Al3As2Sb (space group P31m, #157)
functional: DFT (PBEsol)
mean electron mass: 0.12 electron masses

Ca2Sb2O7 (calcium pyroantimonate) (space group C2/m, #12)
functional: r2SCAN+D3(BJ)
mean electron mass: 0.49 electron masses

CsSbSTe (space group R3m, #160)
functional: DFT-LDA
mean electron mass: 0.15 electron masses

K2MgI4 (space group I4/mmm)
functional: LAK
mean electron mass: 0.60 electron masses

BaPb2S3 (space group P-3m1, #164)
functional: GLLB-SC
mean electron mass: 0.30 electron masses

AlPS2Se2 (space group P1, #1)
functional: PBEsol+D3
mean electron mass: 0.73 electron masses

BeZn4S3Se2 (space group R3m, #160)
functional: HSE06 hybrid DFT
mean electron mass: 0.20 electron masses

La4Se3S3 (space group Pmc21, #26)
functional: r2SCAN meta-GGA
mean electron mass: 0.48 electron masses